First-principles data

Crystal  Symmetry  Case  Functional  Result
MgCdSSe  P3m1  -  PBEsol  ε<sub>∞</sub> (isotropic average) 5.573; zero-frequency electronic refractive index (directional average) 2.361
GaAl4Sb5  Imm2  (100) surface, 8.7 Å film  PBE+D3  EA 4.03 eV
GaAl<sub>5</sub>N<sub>6</sub>  #157  -  PBE+D3  theoretical direct band gap 3.793 eV
Sn<sub>2</sub>Zn<sub>4</sub>SiGeN<sub>8</sub>  #1  -  PBEsol  hole conductivity effective mass (directional harmonic mean) 0.441 m_e; mixing energy relative to Zn<sub>2</sub>SnSiN<sub>4</sub> and Zn<sub>2</sub>SnGeN<sub>4</sub> in the Pc structure 2.281 meV atom⁻¹